hybrid DFT (HSE06) gives hexagonal neptunium trichloride (P63/m) (+0.5% axial strain in the [0001] direction) an onset of strong absorption (10 per μm) of 3.292 eV, a reflectance at 589 nm of 15.52 %, a refractive index at 589 nm of 2.300, an extinction coefficient at 589 nm of 0.000, a refractive index at 193 nm of 2.281 and an extinction coefficient at 193 nm of 0.320.
Experiment gives MoSe2 (2H, P63/mmc) at ambient pressure a refractive index of 4.83 (at 750 nm, Kramers-Kronig reflectivity). DD-RSH-CAM gives MoSe2 (P-6m2) (at 1.5 GPa) an onset of strong absorption (10 per μm) of 2.178 eV, a reflectance at 589 nm of 39.33 %, a refractive index at 589 nm of 4.342, an extinction coefficient at 589 nm of 0.294, a refractive index at 193 nm of 1.883 and an extinction coefficient at 193 nm of 2.462.